First-principles data

[r2SCAN+rVV10] adsorbate-free β-Si3N4(10-10), surface Si atom (bonded to 3 N, and to C of the adsorbate; 0.3 Å above the adsorbate-free surface's top heavy atom) beside reacted aniline (split into C6H6N (on Si) and H (on N)), surface coverage 0.76 nm⁻² (remark: other products may be lower): shortest bond length Si-N = 1.67 Å, longest bond length Si-N = 1.71 Å, bond length Si-C (to the adsorbate) = 2.15 Å